Compound; Space group; System; Method; Remark; Result
magnesium oxide; -; Li dopant on a Mg site paired with a Na dopant on a Mg site, ground-state structure at each charge state q; DD-r2SCAN; not checked against measurements; "(0/1-) charge transition level above the VBM 1.66 eV; d(ET − EV)/dp, 0/-1 level -2 meV/GPa; pressure dependence of the (0/-1) level depth below EC, d(EC − ET)/dP 67 meV/GPa"
fluorinated α-phase Al2O3(0001) with 15.3 F per square nanometre; -; "ligand transfer F* + Al(CH3)3 → CH3* + AlF(CH3)2, which hands CH3 to a top Al atom (originally bonded to 3 O and 3 F; already with 1 CH3 in place of as many F), surface unit cell of 1.37 nm²"; r2SCAN+rVV10; other bonds change too; "zero-point energy correction to the activation barrier, relative to the adsorbed state -0.02 eV; ZPE(TS) − ZPE(separated reactants) 0.00 eV"
Ru(0001) (clean); -; "band of the C-C stretch of CH bonded to two C and Ru (mixed with the C-C stretch of CH bonded to two C; the lower in wavenumber of 2 such; one mode per cell) at the reacting site before the step C5H5* + H* → CpH (earlier: CpH dissociates at a bond to H), 1.0 nm² supercell"; rev-vdW-DF2; -; average interatomic distance in the bonds that stretch 1.465 Å
cubic trinickel aluminide; Pm-3m; O atoms dispersed at random in the lattice interstices, defect-to-lattice-site ratio 12.0:100, initial spin moments aligned parallel; PBEsol; any ferromagnetism of this host is weak, and may not be real; "mean absolute value of the on-site magnetic moments mi 0.08 Bohr magnetons; maximum absolute atomic magnetic moment 0.55 Bohr magnetons"
Ir(111)-(2×2) with 0.25 ML of O in fcc sites; -; "surface Ir atom (bonded to H and 9 Ir; 1.2 Å below the adsorbate-free surface's top heavy atom) beside reacted SiH3(NEt2) (split into C4H11NSi (on Ir and O), OH (with O from the slab, with no bond to the surface) and H (on Ir)), coverage = 0.98/nm2"; PBEsol ΔSCF on r2SCAN+rVV10 geometries; "its lab check passed, but had no case like this; other products may be lower"; "EB(Ir 4f7/2) (EF = 0, calibrated to one experimental line) 60.44 eV; EB(Ir 4f7/2) − EB(substrate Ir 4f7/2) -0.37 eV"
(10-10) face of beta-Si3N4 carrying 4.5 NH2 sites and 4.5 NH sites per nm²; -; band of the antisymmetric deformation of CH3 bonded to Si (6 modes per cell) at the reacting site after the step N-H* + SiMe3(NMe2) → N-SiMe3* + HNMe2, 1.3 nm² supercell; PBEsol; "such values missed their lab check in r2SCAN+rVV10; the product may have lower forms"; intensity-weighted band centre (harmonic) 1389 cm^-1
Re adatom on free-standing single-layer hexagonal BN with a four-atom vacancy (one N plus its three nearest neighbours) whose 6 rim atoms are singly H-terminated; -; adsorption site, 74-atom periodic sheet; HSE06+rVV10 on r2SCAN+rVV10 geometries; -; "E_HOMO − E_vac (atom side) -5.00 eV; absolute LUMO level on the vacuum scale, atom side -2.46 eV"
oxygen vacancy point defect in non-crystalline In2O3; -; sample #2 (180 atoms), Fermi level at the CBM, relative to ½O2; DD-PBE0; "a learned potential made the glass; not checked against measurements"; defect formation energy at the lowest-energy site, q = +2 1.24 eV